Ba4MnO12Ta3 (Im-3m) by r2SCAN+U -> free-carrier plasma energy without interband screening 1.96 eV, energy of the lowest-lying plasmon 0.93 eV, width Δ(ħω) of the transparency band above the plasmon 2.96 eV, fraction of incident sunlight absorbed by an opaque specimen 83 %, daylight transmission at 10 nm thickness 93 %, ⟨ε2^inter⟩ (800–2500 nm) 0.28